Computed values

crystal & case & method & remark & IR band intensity per simulation cell (electric field along the surface normal) [km/mol] \\
\hline
(101) surface of α-cristobalite SiO$_2$ with 4.9 Q³ silanols/nm² & band of the Si-O stretch of O bonded to Ir and Si (one mode per cell) at the reacting site after the step O-H* + Ir(MeCp)(chd) → O-Ir(chd)* + MeCpH (chd = 1,3-cyclohexadiene), A$_{cell}$ = 1.6 nm² & r²SCAN+rVV10 & not checked against measurements; the product may have lower forms & 250 \\